{"compound": "NbMoGe₂", "space_group": "Imm2, no. 44", "method": "PBEsol", "min. optical phonon freq. at Γ (imag. as negative) [cm⁻¹]": 128.9, "electron-phonon interaction constant lambda": 0.446, "electron mean free path λ (300 K) [nm]": 4.214}
{"compound": "VRh₂Ag", "space_group": "Ama2, no. 40", "method": "r2SCAN+D3(BJ)-ATM+SOC", "formation energy [eV/atom]": -0.1}
{"compound": "MgBiS₂I", "space_group": "C2/m, no. 12", "method": "PET-OMat-S (machine-learned potential)", "formation energy [eV/atom]": -0.8}
{"compound": "ScAgSn", "space_group": "F-43m, no. 216", "method": "PBEsol", "computed energy band gap [eV]": 0.0}